First-principles data

r²SCAN+rVV10 gives triclinic C4H6ClLiO6 (P-1) a H 1s electron count per atom (filled states) of 0.7, a centre of gravity of the occupied H 1s states with respect to the top of the valence band of -4.15 eV, a C 2p electron count per atom (filled states) of 2.7, a centre of gravity of the occupied C 2p states with respect to the top of the valence band of -3.83 eV, an O 2p electron count per atom (filled states) of 4.7 and a centre of gravity of the occupied O 2p states with respect to the top of the valence band of -2.81 eV.
r²SCAN+rVV10 gives monoclinic C8H20ClLiO8 (C2/c) a H 1s electron count per atom (filled states) of 0.8, a centre of gravity of the occupied H 1s states with respect to the top of the valence band of -5.12 eV, a C 2p electron count per atom (filled states) of 2.9, a centre of gravity of the occupied C 2p states with respect to the top of the valence band of -4.69 eV, an O 2p electron count per atom (filled states) of 4.6 and a centre of gravity of the occupied O 2p states with respect to the top of the valence band of -3.25 eV.
DFT (r2SCAN) predicts that tetragonal LiEuCo4P4 (P4/mmm) has a Eu 5d electron count per atom (filled states) of 1.9, a Eu 4f electron count per atom (filled states) of 6.8, an occupied Eu 4f band centre relative to EF of -0.60 eV, a Co 3d electron count per atom (filled states) of 8.0, an occupied Co 3d band centre relative to EF of -2.36 eV and a P 3p electron count per atom (filled states) of 3.7.
DFT (r2SCAN) gives orthorhombic Sc5RuIn2 (Pbam) a Sc 3d electron count per atom (filled states) of 1.8, an occupied Sc 3d band centre relative to EF of -1.53 eV, a Ru 4d electron count per atom (filled states) of 7.5, an occupied Ru 4d band centre relative to EF of -2.14 eV, an In 5s electron count per atom (filled states) of 1.3 and an occupied In 5s band centre relative to EF of -5.96 eV.
r²SCAN+rVV10 predicts that tetragonal niobium tetrafluoride (I4/mmm) has a Nb 4d electron count per atom (filled states) of 2.5, a centre of gravity of the occupied Nb 4d states with respect to the top of the valence band of -5.36 eV, a F 2p electron count per atom (filled states) of 5.5 and a centre of gravity of the occupied F 2p states with respect to the top of the valence band of -6.51 eV.
r²SCAN+rVV10 predicts that orthorhombic AgBiSbS4 (Imma) has an Ag 4d electron count per atom (filled states) of 9.8, an occupied Ag 4d band centre relative to EF of -3.70 eV, a Bi 6s electron count per atom (filled states) of 2.0, an occupied Bi 6s band centre relative to EF of -10.16 eV, a Bi 6p electron count per atom (filled states) of 2.2 and a Sb 5s electron count per atom (filled states) of 1.7.
DFT (r2SCAN) predicts that PrCo2B2C (I4/mmm) has a Pr 5d electron count per atom (filled states) of 2.0, an occupied Pr 5d band centre relative to EF of -3.29 eV, a Co 3d electron count per atom (filled states) of 7.8, an occupied Co 3d band centre relative to EF of -1.95 eV, a B 2p electron count per atom (filled states) of 2.6 and an occupied B 2p band centre relative to EF of -4.06 eV.
DFT (r2SCAN) predicts that rhombohedral Tm6ReO12 (R-3) has a Tm 5d electron count per atom (filled states) of 1.2, a centre of gravity of the occupied Tm 5d states with respect to the top of the valence band of -4.20 eV, a Re 5d electron count per atom (filled states) of 4.0, a centre of gravity of the occupied Re 5d states with respect to the top of the valence band of -5.97 eV, an O 2p electron count per atom (filled states) of 4.9 and a centre of gravity of the occupied O 2p states with respect to the top of the valence band of -3.75 eV.